DFT results

Ti₂Co₅Cu (I4/mmm) was studied in MACE-MPA-0 (machine-learned potential) (remark: doubtful: the cell and its end members may not have kept one structure), where its mixing energy relative to TiCu₃ and TiCo₃ in the Pm3̄m structure equals -38.42 meV atom⁻¹.
the (100) Pd₄AgSn surface (C2/m) (16.8-Å-thick slab) was studied in DFT-HSE06, where its work function φ equals 4.47 eV.
Within DFT-r2SCAN, the (110) thorium monoantimonide surface (Pm3̄m) (8.1-Å-thick slab) is found to have a surface energy of 0.78 J/m^2.
the (100) ordered In₀.₅Al₀.₅Se surface (I4/mcm) (4.1-Å-thick slab) was studied in SG4, where its surface energy equals 0.26 J/m^2.
Within DD-RSH-CAM, SrIn₂N₂ (P6₃/mmc) is found to have a calculated widest gap in the density of states around E_F of 1.140 eV and a calculated ε(lowest unoccupied) − ε(highest occupied) of 1.140 eV.
Within mTASK, a sheet of Hf2SSe3 (Pmn21) (2 layers) is found to have an electron band mass of 0.40 mₑ.
Within HSEsol, the (101̄0) NaICl₂ surface (P6₃/mmc) (15.2-Å-thick slab) (remark: doubtful: it includes the strain energy of another functional's geometry) is found to have a surface energy of 0.08 J/m^2.
A neutral S monovacancy in Ag₃TaSSe₃ (R3m) (32 atoms per supercell) was studied in DFT-r2SCAN, where its average nearest-neighbor outward relaxation at the defect site equals -0.587 Å and its maximum change in position of a host atom equals 0.854 Å.
A sheet of La2SeF2Cl2 (R-3m) (1 layer) was studied in MS-PBEl (remark: doubtful: it includes the strain energy of another functional's geometry), where its E_form equals -2.99 eV atom⁻¹.
Within DFT-PBEsol, the (100) Ti₆CN₂O₃ surface (C2/m) (6.4-Å-thick slab) is found to have a surface energy of 1.46 J/m^2.
Within DFT-r2SCAN, the (0001) GdCd₃ surface (P6₃/mmc) (4.9-Å-thick slab) (remark: doubtful: it includes the strain energy of another functional's geometry) is found to have a surface energy of 0.82 J/m^2.
The (010) surface of Ag2HgGeS3Se (Cm) (4.0 Å film) was studied in DFT-HSE06, where its surface energy equals 0.33 J/m^2.